Simulation summary

Zr2Ti2AsSb in I4mm by PBEsol -> single-crystal elastic constant C33 241.4 GPa, single-crystal elastic constant C44 57.02 GPa, Poisson's ratio (Voigt–Reuss–Hill average) 0.298, speed of sound (longitudinal, polycrystalline) 5.594 km/s, polycrystalline transverse sound velocity 3.001 km/s, Debye temperature (elastic) 376.7 K
NaAgF2 in P63/mmc by PBEsol (remark: without LO-TO splitting) -> highest Γ-point phonon frequency 388 cm-1
Mg₆ZnAl in Pm3̄ by HSE06 -> frequency of the lowest Γ-point optical mode (negative values denote imaginary frequencies) 80.92 cm-1
stannite BeCu₂SnS₄ by PET-OMAD-S (machine-learned potential) -> formation energy per atom -0.55 eV atom⁻¹
Tl₃TeCl in C2/m by r²SCAN+rVV10 -> directionally averaged hole effective mass (harmonic mean) 0.865 mₑ
AlIn₃S₂Se₄ in Cm, using the AlGa₃S₂Se₄ cell parameters by r2SCAN -> computed Eg 1.72 eV
GaB₂NP₂ in P3m1 by PET-OMAD-S (machine-learned potential) -> K0 160 GPa
Hf2NbN2 in R3m by PBEsol -> ρλ product along [001] 21.31 10⁻¹⁶ Ω m²
Ge₃PO₄F₃ in P1 by PBEsol -> frequency of the lowest Γ-point optical mode (negative values denote imaginary frequencies) 49.65 cm-1, orientationally averaged electronic relative permittivity εr,∞ 3.082, direction-averaged n(0) 1.756
CoPt₂NiSi₂ in R3m, ε_biax = +1.5% in the (0001) plane by HSE06 -> density of states within about 0.2 eV of the Fermi energy 0.209 states/eV per atom, E_strain 4.591 meV atom⁻¹, average in-plane normal stress (+ tensile, − compressive) 3.712 GPa
AlGa2PAs2 in I-4m2 by PBEsol -> formation energy per atom -0.38 eV atom⁻¹
Si₆C₃Sn₂Ge in Fmm2 by sX-LDA -> computed Eg 0.00 eV